First-principles data

[r2SCAN+rVV10] CuSn2As3 [Cc]: magnetic moment = 0.0 μB/atom
[r2SCAN+rVV10] MnCl2 [P-3m1, no. 164]: density = 3.11 g/cm³, energy above competing phases = -412 meV/atom, cohesive energy = 3.68 eV/atom [expt.: MnCl2 (R-3m): cohesive energy 240.4 kcal/mol; MnCl2 (scacchite, R-3m): density 2.977 g/cm³ (298 K, specific gravity)]
[r2SCAN meta-GGA] BiSbSiO6 [P312, no. 149]: density = 6.90 g/cm³, cohesive energy = 4.89 eV/atom
[r2SCAN+rVV10] InTe2Se [P21/m, no. 11]: density = 6.24 g/cm³, energy above competing phases = 84 meV/atom, cohesive energy = 2.86 eV/atom, states at Fermi level = 0.18 per eV per atom
[r2SCAN meta-GGA] Hf2Sn2C [P63/mmc, no. 194]: formation energy = -0.6 eV/atom
[r2SCAN+rVV10] CuPO3 [Pnma, no. 62]: magnetic moment = 0.0 μB/atom
[r2SCANh] Be13C5N2 [C2, no. 5]: theoretical band gap = 2.4 eV
[r2SCAN meta-GGA] Fe8Ga [C2/m, no. 12], (2 0 -1) surface: surface energy = 2.4 J/m2